Calculated properties

* gaseous trimethyl(trimethylphosphine)gold (AuMe3(PMe3)), Au atom (bonded to 3 C and P), gas phase, single molecule: r2SCAN ΔSCF on r2SCAN+rVV10 geometries (remark: its lab check passed, but lacked some of these elements; its calibration, in a metal, may not carry over; less sure for a transition metal in a compound) Au 4f7/2 BE (vs. E_vac, one-point calibration to experiment) 90.91 eV